At the PBE level, the monoclinic BiSb3S2Te4 (010) surface (#8) (d_slab = 8.3 Å) shows a surface energy of 0.2 J/m².
According to MACE-MPA-0 (machine-learned potential), the (001) surface of Ni3Ga2Sb2 (C2/m) (5.1 Å film) has a surface energy of 0.4 J/m².
According to PBE+D3, the monoclinic gallium aluminum sulfide Ga3AlS6 (010) surface (#8) (d_slab = 7.3 Å) (remark: doubtful: the cells may differ in a second way, such as a distortion that only some of them made, so their differences needn't come from the stated change) has an electron affinity of 3.9 eV.
According to r2SCAN, monoclinic titanium niobium vanadium nitride TiNbVN3 (#5) has a density of states within about 0.4 eV of the Fermi level of 0.535 states/eV per atom.
At the revPBE level, the WC-type molybdenum phosphide (11-20) surface (d_slab = 9.6 Å) shows a work function of 4.5 eV.
At the PBEsol level, the point defect V_N[0] (next to 6 Mo) in hexagonal tungsten molybdenum nitride WMo3N4 (#187) (pure-element reservoirs, 32-atom supercell) shows a formation energy of 1.8 eV.
According to PBEsol, the point defect Al_Hg in monoclinic cesium mercury sulfide Cs2HgS2 (#14) (1 out of 6) has a lattice constant a of 4.516 Å, a lattice constant b of 10.14 Å, a lattice constant c of 7.896 Å, a mean distance from the doped site to its 2 nearest neighbours of 2.157 Å and a change in volume per atom of 0.009 %.
At the PBEsol level, the orthorhombic TiGeSi (100) surface (#43) (d_slab = 3.7 Å) shows a density of states within about 0.2 eV of the Fermi level of 0.609 states/eV per atom.
According to PET-MAD-S 1.6 (machine-learned potential), the orthorhombic intermetallic PtAuSn8 (010) surface (#21) (d_slab = 11.8 Å) has a surface energy of 0.4 J/m².
According to MACE-MPA-0 (machine-learned potential), monoclinic HfSi2N4 (#11) has a volume of 12 Å³ per atom.
According to rVV10, a two-dimensional crystal of triclinic SnGeBi4Te8 (#2) (2 layers thick) has a mean distance to the nearest neighbour of 3.101 Å, a height between the outermost atoms of 25.40 Å and a mean spacing of the layers of 14.08 Å.
At the PBEsol level, As substituting for Si (3-fold site) in SiSn (Ama2) (1 in 16) shows a lattice constant a of 5.276 Å, a lattice constant b of 6.293 Å, a lattice constant c of 10.27 Å, a mean distance from the doped site to its nearest neighbour of 2.472 Å and a change in volume per atom of 0.434 %.